DFT results

At the a learned potential, harmonic, on a structure that the potential relaxed and DFT didn't level, BaAu₂SiSe₄ (C222₁) shows a minimum optical mode frequency at Γ from a machine-learning force field (MLFF, imaginary modes negative) of 23 cm-1, a ML-potential frequency of the top Gamma-point phonon excluding the LO shift of 428 cm-1, a phonon ω_min over cell-doubling q (ML potential, < 0 if imaginary) of 11 cm-1, a frequency of the most unstable phonon mode with a machine-learned interatomic potential (negative, or 0 if all modes are stable) of 0 cm-1, a highest phonon frequency from a machine-learned interatomic potential of 434 cm-1 and a mean phonon frequency ⟨ω⟩ (MLIP) of 151 cm-1.

At the G0W0@r2SCAN (with r2SCAN's spin-orbit coupling added) level, pyrochlore yttrium hafnate (Fd3̄m) shows a lowest direct bandgap relative to the fundamental bandgap (one-shot GW with spin-orbit interaction) of 0.00 eV.